Crystal & Symmetry & System & Method & Remark & Result \\
\hline
an O vacancy near the interface of amorphous Al2O3 on β-Ga2O3(-201) & - & 3.1 Å into the amorphous Al2O3 from interface 1, total charge +2, reaction: H in the O vacancy + H on a nearby anion → the vacancy + H2 & r²SCAN & one path at one site in one model; not checked against measurements & forward activation energy 0.13 eV; reverse activation energy 0.27 eV; total-energy change from initial to final state -0.14 eV \\
gaseous Ti(MeCp)Br3 & - & name: tribromo(methylcyclopentadienyl)titanium & G0W0@ωB97X-D3(BJ)//ωB97X-D3(BJ) & not checked against measurements & electron binding energy of occupied level 13, numbered downward from the highest with degenerate levels taken together 15.3 eV; electron binding energy of occupied level 14, numbered downward from the highest with degenerate levels taken together 15.3 eV; electron binding energy of occupied level 15, numbered downward from the highest with degenerate levels taken together 17.7 eV; electron binding energy of occupied level 16, numbered downward from the highest with degenerate levels taken together 18.7 eV; electron binding energy of occupied level 17, numbered downward from the highest with degenerate levels taken together 19.1 eV; electron binding energy of occupied level 18, numbered downward from the highest with degenerate levels taken together 22.3 eV \\
indium phosphide (InP) & F$\bar{4}$3m & Ga_P at the P core of the 30° Shockley partial dislocation, Burgers vector 1/6⟨112⟩, line along ⟨110⟩, glide plane (111), core structure: glide set, with its core atoms paired along the line, one defect per 16.7 Å of line & r²SCAN & this method missed its lab check in Si & defect–dislocation interaction energy, attraction counted as positive, Fermi energy 0.49 eV above the valence band edge 1.30 eV; defect–dislocation interaction energy, attraction counted as positive, Fermi energy 0.99 eV above the valence band edge 1.20 eV \\
ferroelectric o-phase (Pca21) Hf$_{0.5}$Zr$_{0.5}$O$_2$ (001) layer between two grounded Ti-terminated TiN (111) contacts & - & 8 cation planes thick, ordered alloy, rock-salt TiN strained to fit the film, abrupt single-domain model, polarization counted from cubic fluorite, with V in place of all the outermost cations and 1/2 O added for each outermost cation at its top interface, polarized away from the top interface & LDA on r²SCAN+rVV10 geometries & the same calculation in HSE06 missed its lab check; some inner layers became distorted; sensitive to spin & Φ$_n$ (P pointing away from the interface) 1.89 eV; Φ$_n$ (P pointing toward the interface) 0.42 eV; hole barrier height for polarization directed away from the interface 2.10 eV; Φ$_p$ (P pointing toward the interface) 3.57 eV \\